Al2Ga2NAs3 in C2 by SevenNet-0 (machine-learned potential) -> energy of mixing ΔE_mix (reference states: Ga4NAs3 and Al4NAs3, both in space group I-42m) -11.22 meV/atom